Simulation summary

MACE-MPA-0 (machine-learned potential) predicts that the aluminum indium antimonide Al₃InSb₄ in P-43m has an InSb–AlSb mixing energy (F-43m endmembers as reference) of 7.039 meV/atom.
MS2 gives AlInSb2 in P-4m2 an InSb–AlSb mixing energy (F-43m endmembers as reference) of 8.989 meV/atom.
WC gives the aluminum indium antimonide AlIn₃Sb₄ in P-43m (remark: doubtful: it includes the strain energy of another functional's geometry) an InSb–AlSb mixing energy (F-43m endmembers as reference) of 6.415 meV/atom.